r2SCAN meta-GGA run on Cu3Sn4 (space group R-3m, No. 166) finished: density of states at the Fermi level = 0.33 per eV per atom
r2SCAN meta-GGA run on YSc2Pd9 (space group P4/mmm, No. 123) finished: Im ε_inter at ħω = 3 eV = 15, Im ε_inter at ħω = 5 eV = 8.3
r2SCAN meta-GGA run on PrCoGa (space group Pnma, No. 62) finished: number of 4p electrons per gallium atom in filled states = 2.3, centroid of the occupied Ga 4p PDOS (EF = 0) = -2.13 eV
r2SCAN meta-GGA run on monoclinic double perovskite Sr2LuTaO6 finished: calculated energy gap = 4.22 eV
r2SCAN meta-GGA run on Ti2Pd5Cu (space group I4/mmm) finished: resistivity–mean free path product along the worst axis = 20.4 ×10⁻¹⁶ Ω m²
HSE06 hybrid DFT run on Cr2Se2IBr (space group Pmm2) finished: calculated energy gap = 0.96 eV
r2SCAN+rVV10 run on C5H3NO3S (space group Pna21, No. 33) finished: electron effective mass along a = 6.8 mₑ, me* along b = 9.2 mₑ, electron effective mass along [001] = 18 mₑ
r2SCAN meta-GGA run on TiTa5Ir2 (space group P-4m2) finished: electronic density of states N(EF) with SO coupling = 0.50 per eV per atom, atomization energy per atom with SOC = 7.46 eV per atom
r2SCAN meta-GGA run on HfRh2IrB (space group P4/mmm, No. 123) finished: number of 5d electrons per hafnium atom in filled states = 2.6, centroid of the occupied Hf 5d PDOS (EF = 0) = -3.78 eV, number of 4d electrons per rhodium atom in filled states = 8.3, centroid of the occupied Rh 4d PDOS (EF = 0) = -3.50 eV, number of 5d electrons per iridium atom in filled states = 8.0, centroid of the occupied Ir 5d PDOS (EF = 0) = -3.87 eV
r2SCAN meta-GGA run on LaRh2GeSi (space group I4mm, No. 107) finished: La-site Vzz = -6.31 ×10²¹ V/m², η of the EFG at La = 0.00, size of the La NMR quadrupolar coupling CQ = 31.5 MHz, frequency of the uppermost La NQR line = 6.74 MHz, Rh-site Vzz = -3.23 ×10²¹ V/m², η of the EFG at Rh = 0.41
r2SCAN meta-GGA run on RhAuSb4 (space group P21/c, No. 14) finished: abs. cross section per particle volume (small sphere in water, 400–700 nm) = 9.8 μm²/μm³, abs. cross section per particle volume (small sphere in water, 700–1350 nm) = 2.5 μm²/μm³
r2SCAN meta-GGA run on LaPt2Zn9 (space group I41/amd, No. 141) finished: density of states at the Fermi level = 0.46 per eV per atom
r2SCAN meta-GGA run on Sc3OS (space group Cmcm) finished: intensity reflection coefficient at 450 nm = 35 %, intensity reflection coefficient at 550 nm = 47 %, intensity reflection coefficient at 633 nm = 50 %, intensity reflection coefficient at 650 nm = 50 %
r2SCAN meta-GGA run on Ag6Cu6Sb4SeS12 (space group I-43m, No. 217) finished: average Bader volume per Ag atom = 21.6 Å3, average Bader volume per Cu atom = 13.5 Å3, average Bader volume per Sb atom = 24.3 Å3, average Bader volume per Se atom = 22.5 Å3, average Bader volume per S atom = 24.0 Å3
r2SCAN meta-GGA run on PdPt2Au (space group R-3m, No. 166) finished: local magnetic moment on Pd = 0.39 Bohr magnetons, local magnetic moment on Pt = 0.20 Bohr magnetons
r2SCAN meta-GGA run on BaCu2CrS4 (space group I222) finished: shortest Cu–S bond length = 2.17 Å, shortest Cr–S bond length = 2.21 Å, shortest Ba–S bond length = 3.27 Å